Calculated properties

Formula & Space group & System & Functional & Remark & Result \\
\hline
scandium at the Σ5 (001) twist grain boundary in body-centered cubic molybdenum & - & 1 solute atom per 0.99 nm² & RPBE & only its sign in r2SCAN was checked against measurements & Rice-Wang change in work of separation per solute atom, solute at its most stable site on either fracture surface (negative if embrittling) -1.11 eV \\
clean (111) surface of aluminum & - & surface Al atom (bonded to 6 Al, and to C of the adsorbate; 0.6 Å above the adsorbate-free surface's top heavy atom) beside the adsorbed product of the step AlMe3 → AlMe2* + Me*, surface concentration Γ = 0.91 nm⁻² & PBEsol ΔSCF on r²SCAN+rVV10 geometries & its lab check passed, but had no case like this; the product may have lower forms & Al 2p3/2 BE (vs. E$_F$, one-point calibration to experiment) 72.62 eV; ΔBE(Al 2p3/2) vs. the substrate peak -0.02 eV \\
amorphous oxide with a metal composition of In:Ga:Zn = 2:3:1 & - & Ga atom (bonded to 4 O at 1.80 to 1.91 Å), quenched structure 8, no defects & HSE06 on r²SCAN geometries & such values missed their lab check; a learned potential made the glass; the sign means little, as η is near 1 & nuclear quadrupole coupling constant C_Q of ⁷¹Ga -16.4 MHz \\
α-Al2O3 & R-3c & Mg on Al's site next to Zn on Al's site, charge -1, spin 1/2, about C1 symmetry, nucleus: Mg with 6 O at 1.93 to 2.09 Å, part of the defect, 1.98 Å from the atom with the most spin & PBEsol on HSE06 geometries & HSE06, which gave the structure, may spread the hole too far; the sign means little, as η is near 1 & ²⁵Mg quadrupolar coupling constant C$_Q$ 3.63 MHz \\